Simulation summary

LAK on r2SCAN geometries run on amorphous phase of InGaZnO4 (3 K/ps quench), Zn atom (neighbours O at 1.97, 1.97, 2.07 and 2.14 Å; H at 1.70 Å; nearest metal Zn at 2.87 Å; 1.7 Å from the defect) at interstitial H (charge 0; as H on metal; nearest metals Zn at 1.7 Å, Zn at 1.8 Å, Ga at 2.9 Å, Zn at 3.4 Å and Zn at 3.5 Å) (remark: a learned potential made the glass; the isotropic part lacks core polarization; this form is never the stable one in HSE06) finished: a_iso(⁶⁷Zn) = -44.6 MHz, ⁶⁷Zn hyperfine tensor eigenvalue closest to zero = -26.6 MHz, intermediate-magnitude ⁶⁷Zn A-tensor principal component = -43.1 MHz, principal value of A(⁶⁷Zn) with the largest magnitude = -64.2 MHz
r²SCAN run on amorphous In-Ga-Zn-O (In:Ga:Zn = 1:1:4), metal with the most spin at interstitial H (charge 0; with a neutral H atom or a hole on O) (remark: a learned potential made the glass; the isotropic part lacks core polarization; such forms are almost never the stable ones; most sites ionize in HSE06) finished: isotropic ⁶⁷Zn hyperfine coupling (mean over 8 sites where that is Zn) = -44.0 MHz, isotropic ⁶⁷Zn hyperfine coupling (lowest of 8 sites where that is Zn) = -69.0 MHz, isotropic ⁶⁷Zn hyperfine coupling (highest of 8 sites where that is Zn) = 7.0 MHz, scatter (1σ) of the isotropic ⁶⁷Zn hyperfine coupling (over 8 sites where that is Zn) = 23 MHz
r²SCAN run on In-Zn-O in the amorphous phase (In:Zn at. ratio 1:3), Zn atom (neighbours O at 1.96, 1.99 and 2.05 Å; H at 1.65 Å; nearest metal Zn at 3.02 Å; 1.65 Å from the defect) at an O vacancy holding one H (charge 0; as H on metal; the missing O was bonded to 2 In and 2 Zn; nearest metals Zn at 2.0 Å, In at 2.1 Å, In at 2.4 Å, Zn at 3.0 Å and Zn at 3.1 Å) (remark: not checked against measurements; a learned potential made the glass; the isotropic part lacks core polarization; this form is never the stable one in HSE06) finished: a_iso(⁶⁷Zn) = 52.0 MHz, ⁶⁷Zn hyperfine tensor eigenvalue closest to zero = 47.8 MHz, intermediate-magnitude ⁶⁷Zn A-tensor principal component = 49.2 MHz, principal value of A(⁶⁷Zn) with the largest magnitude = 59.0 MHz
r²SCAN run on Ga-Zn-O in the amorphous phase (Ga:Zn at. ratio 2:1), Zn atom (neighbours O at 1.97, 2.09, 2.12, 2.16 and 2.21 Å; nearest metal Zn at 2.82 Å; 2.71 Å from the defect) at an O vacancy holding two H (charge +1; as two H on metals; the missing O was bonded to 2 Ga and 2 Zn; nearest metals Ga at 2.2 Å, Zn at 2.4 Å, Ga at 2.4 Å, Zn at 2.6 Å and Ga at 3.6 Å) (remark: a learned potential made the glass; the isotropic part lacks core polarization; this form is never the stable one in HSE06) finished: a_iso(⁶⁷Zn) = -8.5 MHz, ⁶⁷Zn hyperfine tensor eigenvalue closest to zero = -8.2 MHz, intermediate-magnitude ⁶⁷Zn A-tensor principal component = -8.5 MHz, principal value of A(⁶⁷Zn) with the largest magnitude = -8.7 MHz
HSE06 on r2SCAN geometries run on Ga-Zn-O in the amorphous phase (Ga:Zn at. ratio 1:5), Zn atom (neighbours O at 1.88, 1.95, 1.97 and 2.08 Å; nearest metal Zn at 2.70 Å; 4.21 Å from the defect) at interstitial H (charge 0; as H on metal; nearest metals Zn at 1.8 Å, Zn at 1.8 Å, Zn at 2.6 Å, Zn at 2.7 Å and Zn at 3.1 Å) (remark: a learned potential made the glass; the structure isn't a minimum in HSE06; the isotropic part lacks core polarization; this form is never the stable one in HSE06) finished: a_iso(⁶⁷Zn) = -8.7 MHz, ⁶⁷Zn hyperfine tensor eigenvalue closest to zero = -6.1 MHz, intermediate-magnitude ⁶⁷Zn A-tensor principal component = -9.8 MHz, principal value of A(⁶⁷Zn) with the largest magnitude = -10.3 MHz
HSE06 on r2SCAN geometries run on amorphous Ga-Zn oxide (Ga:Zn = 1:2), Zn atom (neighbours O at 1.86 and 1.98 Å; nearest metal Zn at 2.69 Å; 4.74 Å from the defect) with the most spin in its sphere at an O vacancy holding one H (charge 0; as H on metal; the missing O was bonded to 1 Ga and 2 Zn; nearest metals Ga at 1.8 Å, Zn at 1.9 Å, Zn at 2.1 Å, Zn at 3.0 Å and Ga at 3.4 Å) (remark: not checked against measurements; a learned potential made the glass; the isotropic part lacks core polarization; this form is never the stable one in HSE06) finished: a_iso(⁶⁷Zn) = 561 MHz, ⁶⁷Zn hyperfine tensor eigenvalue closest to zero = 548 MHz, intermediate-magnitude ⁶⁷Zn A-tensor principal component = 551 MHz, principal value of A(⁶⁷Zn) with the largest magnitude = 586 MHz
LAK on r2SCAN geometries run on Ga-Zn-O in the amorphous phase (Ga:Zn at. ratio 1:1), Zn atom (neighbours O at 1.93, 1.97 and 2.03 Å; nearest metal Ga at 2.77 Å; 1.91 Å from the defect) at an O vacancy (charge +1; the missing O was bonded to 2 Ga and 2 Zn; nearest metals Ga at 1.9 Å, Zn at 1.9 Å, Zn at 2.5 Å, Zn at 3.0 Å and Ga at 3.1 Å) (remark: not checked against measurements; a learned potential made the glass; the isotropic part lacks core polarization; this form is never the stable one in HSE06) finished: a_iso(⁶⁷Zn) = 122 MHz, ⁶⁷Zn hyperfine tensor eigenvalue closest to zero = 114 MHz, intermediate-magnitude ⁶⁷Zn A-tensor principal component = 117 MHz, principal value of A(⁶⁷Zn) with the largest magnitude = 134 MHz
LAK on r2SCAN geometries run on amorphous In-Ga-Zn-O (In:Ga:Zn = 1:3:6), Zn atom (neighbours O at 1.88, 1.91, 2.04 and 2.12 Å; nearest metal Zn at 2.80 Å; 2.62 Å from the defect) at an O vacancy (charge +1; the missing O was bonded to 1 Ga and 2 Zn; nearest metals Ga at 1.6 Å, Zn at 1.7 Å, Zn at 2.6 Å, Ga at 3.0 Å and Zn at 3.7 Å) (remark: not checked against measurements; a learned potential made the glass; the isotropic part lacks core polarization; this form is never the stable one in HSE06) finished: a_iso(⁶⁷Zn) = -6.5 MHz, ⁶⁷Zn hyperfine tensor eigenvalue closest to zero = -6.3 MHz, intermediate-magnitude ⁶⁷Zn A-tensor principal component = -6.5 MHz, principal value of A(⁶⁷Zn) with the largest magnitude = -6.8 MHz
LAK on r2SCAN geometries run on amorphous In-Ga-Zn oxide (In:Ga:Zn = 2:1:2), Zn atom (neighbours O at 1.89, 2.00, 2.00 and 2.04 Å; H at 1.95 Å; nearest metal Zn at 2.96 Å; 1.95 Å from the defect) at interstitial H (charge 0; as H on metal; nearest metals Zn at 1.7 Å, Zn at 2.0 Å, In at 3.1 Å, Ga at 3.1 Å and Zn at 3.3 Å) (remark: a learned potential made the glass; the structure isn't a minimum in HSE06; the isotropic part lacks core polarization; this form is never the stable one in HSE06) finished: a_iso(⁶⁷Zn) = -29.3 MHz, ⁶⁷Zn hyperfine tensor eigenvalue closest to zero = -19.8 MHz, intermediate-magnitude ⁶⁷Zn A-tensor principal component = -29.9 MHz, principal value of A(⁶⁷Zn) with the largest magnitude = -38.1 MHz
LAK on r2SCAN geometries run on amorphous In-Ga-Zn-O (In:Ga:Zn = 1:1:2), Zn atom (neighbours O at 1.83, 1.93 and 2.02 Å; nearest metal Zn at 2.65 Å; 6.43 Å from the defect) at an O vacancy holding one H (charge 0; as H on metal; the missing O was bonded to 1 In, 1 Ga and 2 Zn; nearest metals Zn at 1.9 Å, Ga at 2.0 Å, In at 2.1 Å, Zn at 2.3 Å and Zn at 3.4 Å) (remark: not checked against measurements; a learned potential made the glass; it may ionize in a larger cell; the isotropic part lacks core polarization; this form is never the stable one in HSE06) finished: a_iso(⁶⁷Zn) = 14.6 MHz, ⁶⁷Zn hyperfine tensor eigenvalue closest to zero = 10.5 MHz, intermediate-magnitude ⁶⁷Zn A-tensor principal component = 13.5 MHz, principal value of A(⁶⁷Zn) with the largest magnitude = 19.8 MHz
r²SCAN run on amorphous In-Ga-Zn oxide (In:Ga:Zn = 1:3:2), Zn atom (neighbours O at 1.91, 1.93, 1.93 and 2.04 Å; nearest metal Zn at 2.90 Å; 3.13 Å from the defect) at interstitial H (charge 0; as H on metal; nearest metals Zn at 1.8 Å, Ga at 1.9 Å, Ga at 2.8 Å, Ga at 2.8 Å and Zn at 3.1 Å) (remark: a learned potential made the glass; the isotropic part lacks core polarization; this form is never the stable one in HSE06) finished: a_iso(⁶⁷Zn) = -12.5 MHz, ⁶⁷Zn hyperfine tensor eigenvalue closest to zero = -9.8 MHz, intermediate-magnitude ⁶⁷Zn A-tensor principal component = -11.4 MHz, principal value of A(⁶⁷Zn) with the largest magnitude = -16.3 MHz
r²SCAN run on In-Zn-O in the amorphous phase (In:Zn at. ratio 1:5), Zn atom (neighbours O at 1.95, 1.95, 1.97 and 2.00 Å; nearest metal Zn at 2.77 Å; 2.76 Å from the defect) at interstitial H (charge 0; as H on metal; nearest metals Zn at 1.7 Å, Zn at 1.7 Å, Zn at 2.6 Å, Zn at 2.8 Å and Zn at 2.9 Å) (remark: a learned potential made the glass; the isotropic part lacks core polarization; this form is never the stable one in HSE06) finished: a_iso(⁶⁷Zn) = -5.8 MHz, ⁶⁷Zn hyperfine tensor eigenvalue closest to zero = -5.5 MHz, intermediate-magnitude ⁶⁷Zn A-tensor principal component = -5.8 MHz, principal value of A(⁶⁷Zn) with the largest magnitude = -6.1 MHz
HSE06 on r2SCAN geometries run on amorphous In-Ga-Zn-O (In:Ga:Zn = 2:1:3), Zn atom (neighbours O at 1.90, 1.92, 1.99 and 2.12 Å; nearest metal Ga at 2.83 Å; 6.59 Å from the defect) at an O vacancy (charge +1; the missing O was bonded to 3 In and 1 Zn; nearest metals In at 2.3 Å, In at 2.4 Å, Zn at 2.5 Å, In at 2.8 Å and Ga at 3.0 Å) (remark: not checked against measurements; a learned potential made the glass; the isotropic part lacks core polarization; this form is never the stable one in HSE06) finished: a_iso(⁶⁷Zn) = -6.4 MHz, ⁶⁷Zn hyperfine tensor eigenvalue closest to zero = -5.6 MHz, intermediate-magnitude ⁶⁷Zn A-tensor principal component = -6.5 MHz, principal value of A(⁶⁷Zn) with the largest magnitude = -7.1 MHz